Calculated properties

[DFT (r2SCAN)] amorphous InGaZnO4 (cooled at 3 K/ps), O atom (bonded to 1 In and 2 Ga; 2.68 Å from the defect) at interstitial H (charge -1; as a hydroxyl; nearest metals Ga at 2.5 Å, Zn at 2.5 Å, In at 2.6 Å, In at 2.6 Å and Zn at 3.3 Å) (remark: not checked against measurements; a learned potential made the glass; it may ionize in a larger cell; metals trap two of the electrons, and in HSE06 such forms are almost never as stable as charge +1; without the cell's charged background, about 0.2 eV higher per unit of positive charge; with the core hole its sign may differ): initial-state O 1s core-level shift (CLS) from the mean O binding energy in the defect-free film = -0.18 eV, initial-state O 1s core-level binding energy shift relative to the same atom in the defect-free structure = -0.10 eV